r2SCAN run on ferroelectric orthorhombic HfO2, lead atom occupying a hafnium lattice site finished: net atomic charge of Pb from Bader analysis, defect charge state 0 = 2.22 e, net atomic charge of Pb from Bader analysis, defect charge state -2 = 1.43 e
r2SCAN run on monoclinic Ga2O3, lead atom occupying a gallium lattice site, Wyckoff letter i, multiplicity 4, bonded to 6 O, mean bond length 2.00 Å finished: net atomic charge of Pb from Bader analysis, defect charge state +1 = 2.21 e, net atomic charge of Pb from Bader analysis, defect charge state 0 = 1.76 e, net atomic charge of Pb from Bader analysis, defect charge state -1 = 1.40 e
r2SCAN run on 4H-SiC (P63mc), Pb on C's site, on the 2b site with 4 Si neighbours at a mean 1.88 Å finished: net atomic charge of Pb from Bader analysis, defect charge state +1 = -1.28 e, net atomic charge of Pb from Bader analysis, defect charge state 0 = -1.71 e
r2SCAN run on magnesium oxide MgO (No. 225), lead atom occupying a magnesium lattice site finished: net atomic charge of Pb from Bader analysis, defect charge state +2 = 2.12 e, net atomic charge of Pb from Bader analysis, defect charge state +1 = 1.60 e, net atomic charge of Pb from Bader analysis, defect charge state 0 = 1.20 e
r2SCAN run on ZrO2 (Pca21), Pb on Zr's site finished: net atomic charge of Pb from Bader analysis, defect charge state 0 = 2.23 e, net atomic charge of Pb from Bader analysis, defect charge state -2 = 1.44 e
r2SCAN+rVV10 run on 2H-WSe2, lead atom occupying a tungsten lattice site finished: net atomic charge of Pb from Bader analysis, defect charge state +1 = 0.97 e, net atomic charge of Pb from Bader analysis, defect charge state -1 = 0.96 e, net atomic charge of Pb from Bader analysis, defect charge state -2 = 0.93 e
r2SCAN run on bixbyite In2O3 (No. 206), lead atom occupying an indium lattice site, Wyckoff 24d, CN = 6 (O), d_avg = 2.19 Å finished: net atomic charge of Pb from Bader analysis, defect charge state +1 = 2.13 e
r2SCAN run on Zn2SnO4 (P4122), Pb on Sn's site finished: net atomic charge of Pb from Bader analysis, defect charge state 0 = 2.12 e
r2SCAN run on HfZrO4 (Cmmm), Pb on Zr's site finished: net atomic charge of Pb from Bader analysis, defect charge state 0 = 2.24 e, net atomic charge of Pb from Bader analysis, defect charge state -2 = 1.43 e
r2SCAN+rVV10 run on cubic InAs (No. 216), lead atom occupying an indium lattice site finished: net atomic charge of Pb from Bader analysis, defect charge state +1 = 0.63 e